First-principles data

1. trigonal NbWSe$_3$Te (No. 156), $\mathrm{Ta_{Nb}}$ defect, 1 out of 4: r2SCAN+rVV10 (remark: doubtful: it includes the strain energy of another functional's geometry) substitution energy 0.3 eV
2. tetragonal Sr$_2$HfZrS$_2$O$_4$ (No. 87): MACE-MPA-0 (machine-learned potential) (remark: doubtful: the cell and its end members may not have kept one structure) alloy formation enthalpy from the I4/m parent compounds Sr$_2$HfZrO$_6$ and Sr$_2$HfZrS$_6$ 84.44 meV atom⁻¹
3. trigonal TiSTe (No. 156), nanosheet, 3-layer-thick film: rVV10 (remark: doubtful) DOS near E$_F$ (about ±0.2 eV) 0.396 states/eV per atom
4. tetragonal BaPbCaWO$_6$ (No. 82): r2SCAN+rVV10 formation enthalpy -2.7 eV per atom
5. rhombohedral AsBrZn2(11-20) surface (R3m), 4.0 Å thin film: DFT (LDA) mean nearest-neighbor separation 2.337 Å, film thickness (nucleus to nucleus) 2.983 Å, separation of the closest pair of atoms 2.302 Å
6. rhombohedral CoAg (No. 166): DFT (PBE) atomic volume 15 Å3/atom
7. MgGeTe3 (Pm): DFT (PBEsol) lattice parameter along the a axis 9.855 Å, lattice parameter b 4.292 Å, c 13.63 Å, density ρ 5.529 g/cm3, mean nearest-neighbor separation 2.809 Å, β (conventional cell) 90.91 deg
8. trigonal Co$_2$NiSi$_6$ (No. 164), $\mathrm{Ga_{Si}}$ defect (next to 4 Co), 1 out of 24: DFT (r2SCAN) lattice parameter along the a axis 3.767 Å, c 9.291 Å, avg. dopant–NN distance (4 neighbors) 2.381 Å, volume change per atom 0.758 %
9. Mo, (111) film, about 8 Å thick, with W for the outermost Mo: vdW-DF2 E$_{vac}$ − E$_F$ 3.9 eV
10. Pt (Fm-3m), neutral Pt vacancy, 27-atom cell: DFT (PBEsol) DOS near E$_F$ (about ±0.4 eV) 1.436 states/eV per atom
11. orthorhombic HfZrTiCN$_2$ (No. 38): PET-OMat-S (machine-learned potential) formation enthalpy -1.5 eV per atom
12. orthorhombic TiNbGe$_2$ (No. 65): DFT (PBEsol) atomic volume 16 Å3/atom